Computed values

Crystal, Space group, Case, Functional, Result, observed
Cd3Te2Cl2, "I213, No. 199", -, DFT (PBEsol), lowest zone-centre optic mode frequency (negative when imaginary) 21.68 cm⁻¹; direction-averaged optical dielectric constant 6.576; static refractive index n(0) averaged over directions 2.564; birefringence (n_e − n_o) 0.000, -
L12-ordered Au3Cu, -, +1.2% shear strain between [110] and [001], EAM (force field), strain energy per atom 0.345 meV/atom; shearing stress (τ) 0.601 GPa, -
LaLuS2, "R-3m, No. 166", -, DFT (PBEsol), formation energy from the elements -2.13 eV per atom, -
VRh, "P2/m, No. 10", +2% biaxial strain in the (001) plane, HSE06 hybrid DFT, theoretical electronic band gap 0.00 eV, -
In2AlGaSe6, P1, at 4 GPa, PET-OMAD-S+D3(BJ) (machine-learned potential), volume 22.8 Å^3/atom, -
Ge2BiSbTe5, "Cm, No. 8", -, PET-MAD-S 1.6 (machine-learned potential), volume 32.7 Å^3/atom, -
MgGe2S2Se, "Immm, No. 71", -, DFT (PBEsol), electron effective mass m* 0.17 m0, -
fergusonite LaNbO4, "C2/c, No. 15", +1% biaxial strain in the (010) plane, r²SCAN+D3(BJ)-ATM, direction-averaged optical dielectric constant 4.392; static refractive index n(0) averaged over directions 2.096, "unstrained LaNbO4 (fergusonite, C2/c): refractive index = 2.187 (single crystal, greatest principal value)"